Within ωB97M-V/SMD//B3LYP-D4 with no outer waters, the [Fe(H2O)6]³⁺ complex in water (octahedrally coordinated, sextet spin state) is found to have a lowest Fe–OH2 Wiberg bond index of 0.26 and a greatest Fe–O_w Wiberg index among the water ligands of 0.27.